First-principles data

amorphous In-Ga-Zn oxide (In:Ga:Zn = 3:1:1), O atom (bonded to 3 In and 1 Zn; 3.67 Å from the defect) at an O vacancy holding one H (charge +1; as H on metal; the missing O was bonded to 2 In and 2 Zn; nearest metals Zn at 2.0 Å, In at 2.1 Å, In at 2.4 Å, Zn at 2.6 Å and Zn at 3.1 Å) by LAK on r2SCAN geometries (remark: such values missed their lab check; a learned potential made the glass) => quadrupole coupling C_Q of ¹⁷O -1.81 MHz
Br loss from adsorbed MoO2(NH3)Br to give MoO2(NH3)* and Br* on β-Mo2N(001) with Mo/N termination by RPBE//rev-vdW-DF2 (remark: the barrier may be too low, as DFT didn't follow the whole path) => activation barrier from the adsorbed reactant 0.36 eV
bare Mo(110) surface, Se atom (bonded to 4 Mo of the surface) of reacted H2Se (split into Se (on Mo) and 2 × H (on Mo)), at a coverage of 0.89/nm² by r2SCAN ΔSCF on r2SCAN+rVV10 geometries (remark: not checked against measurements; other products may be lower) => core-level Se 3d5/2 binding-energy shift (relative to Se bonded to 2 H in gaseous H2Se, after adding the adsorbate-free surface's work function) -3.73 eV, initial-state part of the Se 3d5/2 shift (relative to Se bonded to 2 H in gaseous H2Se, after adding the adsorbate-free surface's work function) 0.41 eV, final-state (screening) part of the Se 3d5/2 shift (relative to Se bonded to 2 H in gaseous H2Se, after adding the adsorbate-free surface's work function) -4.14 eV
Si–N bond cleavage by aqueous OH⁻ in the silicon nitride cluster model Si(NH2)F2-NHSiH3, 3 additional explicit water molecules, 1 M etchant, associative mechanism by ωB97M-V/SMD//B3LYP-D4 (remark: this method missed its lab check; the change with temperature is unreliable; ωB97M-V's Si-N barriers are far below those from measured etch rates) => Gibbs energy barrier at 80 °C (largest rise from the reactants or any minimum reached first) 55.4 kJ/mol, log10 of the Eyring rate per bond in s⁻¹ (80 °C, 1 mol/L of etchant) 4.7
polar orthorhombic (Pca21) HfO2 with Mn on 6.25% of the cation sites and compensating vacancies on 3.12% of the O sites, stress-free, one quasi-random Hf30Mn2O62 cell, uniform polarization reversal with oxygen crossing the cation planes, through Pbcm by HSE06 on r2SCAN+rVV10 geometries => computed band gap (at the transition state) 3.82 eV
unsupported 8-cation-layer (110) slab cleaved from ferroelectric o-ZrO2 (Pca21), unpassivated film, in-plane lattice biaxially strained by -1.5%, c is the polar axis by PBEsol on r2SCAN+rVV10 geometries (remark: not checked against measurements) => surface energy (mean of both faces, relative to the equally strained crystal) 1.60 J/m2, energy relative to the bulk monoclinic (P21/c) phase without strain 515.0 meV per cation, energy of the equally strained crystal that it was cut from relative to the bulk monoclinic (P21/c) phase without strain 65.3 meV per cation, magnitude of the difference between its faces' vacuum levels 0.01 eV
originally unterminated anatase TiO2(101) in which 1.7 oxygen atoms per nm² have each been exchanged for 2 fluorine, removal of one surface atom as TiF4(g), surface unit cell of 1.16 nm² by rev-vdW-DF2//r2SCAN+rVV10 (remark: not checked against measurements; an upper bound) => removal energy (at the easiest site found, with any ligands taken from the surface) 4.75 eV
bare Al(111), C atom (in C2H6Si; bonded to 3 H and Si; one of 2 alike) of the adsorbed product of the step SiMe3* → SiMe2* + Me* (earlier: SiMe3(NMe2) dissociates at its bond to NMe2), coverage 0.91 per nm² by PBEsol ΔSCF on r2SCAN+rVV10 geometries (remark: not checked against measurements; the product may have lower forms) => core-level C 1s binding-energy shift (relative to C bonded to 3 H and Si in gaseous SiMe3(NMe2), after adding the adsorbate-free surface's work function) -1.74 eV